{"compound": "CuF₆Hf", "space_group": "I4/mmm, #139", "method": "r²SCAN+U", "principal component of the electric field gradient at the copper site [×10²¹ V/m²]": 32.2, "copper electric field gradient (EFG) asymmetry parameter": 0.00, "Cu quadrupolar coupling constant C_Q (absolute value) [MHz]": 171, "highest pure quadrupole resonance frequency of copper [MHz]": 85.5, "principal component of the electric field gradient at the hafnium site [×10²¹ V/m²]": 12.6, "hafnium electric field gradient (EFG) asymmetry parameter": 0.00}
{"compound": "MnPW", "space_group": "Pnma, #62", "method": "r2SCAN", "principal component of the electric field gradient at the phosphorus site [×10²¹ V/m²]": 1.42, "phosphorus electric field gradient (EFG) asymmetry parameter": 0.83}